| Compound | Space group | System | Theory | Result |
|---|---|---|---|---|
| rhombohedral Au1 K5 Sb2 | R3̄m | - | r²SCAN+rVV10 | rigidity modulus 7 GPa; elastic modulus 18 GPa |
| tetragonal As4 K2 Mn5 | P4̄m2 | - | r2SCAN | total magnetic moment per atom 0.45 μ_B/atom |
| trigonal Cr2 O8 Sc1 Tl1 | P3̄m1 | - | HSE06 | calculated minimum vertical gap between the valence and conduction bands 3.72 eV |
| tetragonal K1 Li1 Mn1 S2 | I4̄m2 | - | PBEsol+DMFT at 600 K | magnetic-ion contribution to the states at the poorer edge of that gap 32 % |
| hexagonal Mo1 S6 Sn1 Ta2 | P6₃22 | - | r2SCAN | volume per atom 20.7 Å³/atom |
| tetragonal In1 Lu1 Pt2 Sc1 | P4₂/mnm | temperature: 1200 | PET-MAD, by classical dynamics at 300 K | α_L(300 K) from MD with a universal MLIP 13.3 ppm/°C |
| tetragonal Cl4 O1 Rb2 V1 | P4mm | - | r²SCAN+U | E_form -2.05 eV per atom |
| orthorhombic La1 Re2 Ru2 Si2 | Cmmm | non-spin-polarized | r2SCAN | volume per atom 16.8 Å³/atom |